amorphous HfO2 with 6.7 OH per nm², then modified (added HCl: 0.8 per nm²), recoil ejection of Cl from the surface, Cl coordinated to 1 Hf of the surface, topmost atom 1.27 Å higher, Cl kicked straight out along the normal, lateral cell area 1.19 nm², 0 K | r2SCAN molecular dynamics (remark: not checked against measurements; it probably comes clear as an ion, and the cost of making it neutral is counted; a learned potential made the glass) | outward kinetic energy left to the Cl once it has escaped (estimated after a recoil of 6.928 eV): 0.40 eV